DFT results

compound	symmetry	observed	functional	energy of formation [eV/atom]
Pt2AuB	R3m	-	r²SCAN	-0.1
Mn3Pd12Pt	P4/mmm	-	r²SCAN	-0.3
NiPdTe2	P-1	-	r²SCAN	-0.2
Sc2Mn3Ge	Ama2	-	r²SCAN	-0.4
TaFeSi2	Immm	-	r²SCAN	-0.4
CaCoSn2	Cmcm	-	r²SCAN	-0.3
Cs2AgMnS4	Fddd	-	r²SCAN+rVV10	-0.9
RbPmTe4	P4/nbm	-	r²SCAN+rVV10	-1.1
NaIn2AlCl6	P-3m1	-	r²SCAN+rVV10	-1.6
CoGa	P21	CoGa (B2, Pm-3m): formation enthalpy -0.37 eV/atom	r²SCAN	-0.1
SrCI	C2/m	-	r²SCAN+rVV10	-1.0
SrAg3Ga9	C2/m	-	r²SCAN	-0.1